When the chlorine-oxygen pair (Cl<sub>O</sub>–O<sub>i</sub>) in alpha-Al<sub>2</sub>O<sub>3</sub> (charge 0, spin 1/2, about C1 symmetry, nucleus: O with 3 Al at 1.81 to 1.98 Å and 1 O at 1.86 Å, part of the defect, 1.86 Å from the atom with the most spin) is calculated with HSE (remark: this charge is never the stable one), the ¹⁷O HFC principal value A<sub>ii</sub> (lowest in magnitude) is 11.8 MHz, the ¹⁷O A-tensor eigenvalue of intermediate magnitude is 12.5 MHz, the ¹⁷O principal hyperfine coupling constant (largest in magnitude) is -233 MHz and the core correction A<sub>1c</sub> to the ¹⁷O Fermi-contact hyperfine coupling is 69.1 MHz. When the tin-oxygen pair (Sn<sub>Hf</sub>–O<sub>i</sub>) in baddeleyite-type HfO<sub>2</sub> (charge -1, spin 1/2, about C1 symmetry, nucleus: O with 1 O at 2.04 Å and 3 Hf at 2.08 to 2.20 Å, 2.04 Å from the atom with the most spin) is calculated with HSE (remark: this charge is never the stable one), the ¹⁷O HFC principal value A<sub>ii</sub> (lowest in magnitude) is 10.3 MHz, the ¹⁷O A-tensor eigenvalue of intermediate magnitude is 10.9 MHz, the ¹⁷O principal hyperfine coupling constant (largest in magnitude) is -181 MHz and the core correction A<sub>1c</sub> to the ¹⁷O Fermi-contact hyperfine coupling is 55.3 MHz.